Calculated properties

Calculations on Si on Al's site with added H near the interface of amorphous Al2O3 on amorphous InGaZnO4 (0.9 Å into the amorphous Al2O3 from interface 1) with HSE06 (remark: one site in one model; the passivant doesn't stay bonded at the defect; not checked against measurements) yield a binding energy versus interstitial H 5.2 Å into amorphous Al₂O₃, positive if bound, p-type limit with E_F at the a-InGaZnO₄ VBM of 0.38 eV and a H dissociation energy to interstitial H 5.2 Å into a-Al₂O₃, E_F at the CBM of a-InGaZnO₄ of 0.38 eV.